{"formula": "m-phase HfO₂ (P21/c) with a silicon content of 6.25% of all cations", "case": "in-plane cell vectors of the polar phase's (001) plane scaled by 0% biaxial strain, own orientation of lowest energy, one special quasi-random Hf₃₀Si₂O₆₄ cell", "xc": "HSE06 on r2SCAN+rVV10 geometries", "remark": "not checked against measurements", "calculated band gap (counting any defect levels) [eV]": 5.90}
{"formula": "Al₀.₇₅Sc₀.₂₅N in the flat-layer P6_3/mmc-type hexagonal structure (planarity imposed), 8.33% of cation sites occupied by Y", "case": "Al₃₂Sc₁₂Y₄N₄₈ SQS supercell, one configuration, coherent with wurtzite (0001) at +1% biaxial strain", "xc": "LDA", "remark": "the same calculation in HSE06 missed its lab check", "calculated band gap (counting any defect levels) [eV]": 1.33}
{"formula": "the 180° domain wall on (010) in polar orthorhombic (Pca21) Hf0.5Zr0.5O2", "case": "with the tetragonal pattern kept and the polar layers shifted by half a cell, cations ordered in planes that alternate along b", "xc": "HSE06 on r2SCAN+rVV10 geometries", "remark": "not checked against measurements", "calculated band gap (of a single domain, on the supercell's k-mesh) [eV]": 5.69, "calculated band gap (with the walls, on the supercell's k-mesh) [eV]": 5.45, "valence band edge relative to a single domain's [eV]": 0.20, "conduction band edge relative to a single domain's [eV]": -0.03}
{"formula": "antipolar orthorhombic (Pbca) Hf0.5Zr0.5O2 with Sb on 18.8% of the cation sites and compensating vacancies on 4.69% of the O sites", "case": "stress-free, one quasi-random Hf13Zr13Sb6O61 cell", "xc": "r2SCAN", "remark": "not checked against measurements; the antipolar phase is strongly distorted", "calculated band gap (counting any defect levels) [eV]": 2.40}
{"formula": "antipolar orthorhombic (Pbca) ZrO₂ co-doped with 6.25 cat.% Y and 6.25 cat.% Ta", "case": "in-plane cell vectors of the polar phase's (001) plane scaled by +2% biaxial strain, own orientation of lowest energy, one special quasi-random Zr₂₈Y₂Ta₂O₆₄ cell", "xc": "r2SCAN+rVV10", "remark": "not checked against measurements", "calculated band gap (counting any defect levels) [eV]": 4.02}
{"formula": "perovskite (SrTiO₃)_4 cell with Sc occupying 1 and Ta occupying 1 of the Ti positions", "case": "minimum-energy configuration among those examined, symmetry P1, at zero applied stress", "xc": "DD-PBE0 on r2SCAN+rVV10 geometries", "remark": "not checked against measurements; its symmetry isn't settled", "calculated band gap [eV]": 3.96}
{"formula": "polar orthorhombic (Pca21) Hf₀.₅Zr₀.₅O₂ with Sc on 12.5% of the cation sites and compensating vacancies on 3.12% of the O sites", "case": "film orientation (001), 0% biaxial strain, Hf₁₄Zr₁₄Sc₄O₆₂ simulation cell, one quasi-random structure", "xc": "HSE06 on r2SCAN+rVV10 geometries", "remark": "not checked against measurements", "calculated band gap (counting any defect levels) [eV]": 5.24}
{"formula": "Ba-doped m-HfO₂ (P21/c), 3.12 cat% Ba, with 1.56% compensating O vacancies", "case": "in-plane cell vectors of the polar phase's (111) plane scaled by -2% biaxial strain, own orientation of lowest energy, one special quasi-random Hf₃₁BaO₆₃ cell", "xc": "HSE06 on r2SCAN+rVV10 geometries", "remark": "not checked against measurements; the monoclinic phase is strongly distorted", "calculated band gap (counting any defect levels) [eV]": 5.81}